Calculated properties

[DFT-PBEsol] MoWO5 [Cmcm]: density = 4.847 g/cm³, mean distance to the nearest neighbour = 1.865 Å, lattice constant a = 7.394 Å, lattice constant b = 9.044 Å, lattice constant c = 7.373 Å